Calculated properties

* beta-MoGe2 (I4/mmm, no. 139): DFT (PBEsol) magnetic moment 0.00 μB per atom
* Cd1 I2 O6 (P1, no. 1): DFT (PBEsol) density 5.53 g/cm³; vs observed: Cd1 I2 O6 (phase not stated): density 6.48 g/cm³ (298 K)
* Dy2 Ga5 Pd3 (Ibam, no. 72): r2SCAN, at 300 K with vibrations volume at 300 K with vibrations by r2SCAN 18.31 Å³ per atom
* Cr6 In1 O24 Rb2 Tl3 (Cm, no. 8): HSE06 hybrid DFT calculated band gap 2.86 eV
* Ga1 P1 S3 Se1 (P2_1/c, no. 14): r2SCAN+rVV10 volume 24.0 Å³ per atom
* Br6 Ca1 Pb2 (P312, no. 149): rev-vdW-DF2 density 4.90 g/cm³
* Tl2MgS2 (P-3m1): r2SCAN meta-GGA mean mass of the heavier carrier 0.45 mₑ
* Hf1 O3 Pb1 (R3c, no. 161): r2SCAN meta-GGA electronic permittivity by r2SCAN 5.42
* Al4 As2 O9 (Pbam, no. 55): r2SCAN+rVV10 volume 11.2 Å³ per atom
* Ge1 Ni1 Zr1 (Pnma, no. 62): HSE06 hybrid DFT calculated band gap 0.00 eV
* O8 Sn1 Ta2 Zn1 (P2, no. 3): r2SCAN meta-GGA magnetic moment 0.00 μB per atom
* Bi2 Pb1 Se4 (Pnma, no. 62): r2SCAN+rVV10 volume 28.5 Å³ per atom
* Ca1 Pd2 Zn3 (P6/mmm, no. 191): r2SCAN meta-GGA volume 17.3 Å³ per atom
* HfGeTe (P4/nmm): r2SCAN meta-GGA density 9.81 g/cm³, energy above competing phases 32 meV/atom, cohesive energy 4.92 eV/atom, states at Fermi level 0.11 per eV per atom; vs observed: density 9.88 g/cm³ (tetragonal, X-ray density)
* KZrO2 (R-3m): r2SCAN meta-GGA least plasma energy over polarisations 1.19 eV, share of sunlight that a flat surface absorbs 51 %, plasmonic quality −ε1/ε2 at 633 nm 0.00, reflectance at 633 nm 53 %, transmittance of daylight through a film 10 nm thick 91 %, contrast of the reflectance between polarisations at 633 nm 52 points
* Be3 Cu1 Pt1 Zn1 (R3m, no. 160): DFT (PBEsol) phonon-limited resistivity at 300 K along the best direction 11.91 μΩ cm, ratio of the highest to the lowest resistivity by direction 1.17, phonon-limited resistivity at 77 K by Ziman's formula 1.42 μΩ cm, rise of the phonon-limited resistivity with temperature at 300 K 0.42 % per K, Drude lifetime of the electrons at 300 K 10.9 fs, plasma energy in PBEsol 6.00 eV
* Ge1 Nb2 O6 (Cc, no. 9): r2SCAN meta-GGA magnetic moment 0.00 μB per atom
* Ag1 Al2 As1 Te2 (I-4m2, no. 119): r2SCAN+rVV10 formation energy -0.43 eV per atom
* K1 O6 Sb2 Sr1 (Fm-3m, no. 225): r2SCAN meta-GGA magnetic moment 0.00 μB per atom
* Po1 Th1 (Pm-3m, no. 221): r2SCAN+rVV10 volume 30.4 Å³ per atom
* Ba3 S7 Zr2 (I4/mmm, no. 139): derived from perturbation theory for the dielectric response (r2SCAN) largest principal refractive index 2.70, largest principal Born charge of Zr 7.72 e
* Hg1 O2 (Pbca, no. 61): r2SCAN+D4 formation energy 0.00 eV per atom
* Sc1 Te2 Tl1 (P6_3/mmc, no. 194): r2SCAN meta-GGA volume 32.3 Å³ per atom
* H2 Mo1 Ta2 (Cm, no. 8): r2SCAN meta-GGA formation energy -0.11 eV per atom